Simulation summary

2H-tungsten disulphide (P63/mmc), defect pair of a tantalum dopant on a tungsten site and a hydrogen interstitial, 2H polytype, at the measured lattice, charge 0, C2v symmetry, local vibrational mode: the 2nd highest of 4; DFT-PBEsol; harmonic wavenumber 1592 cm-1